First-principles data

compound & space group & method & remark & mixing energy relative to Ba2AlBiO6 and Pb2AlBiO6 in the Fm-3m structure [meV/atom] \\
\hline
BaPbAlBiO6 & F-43m & DFT (r2SCAN) & doubtful: the cell and its end members may not have kept one structure & 0.066 \\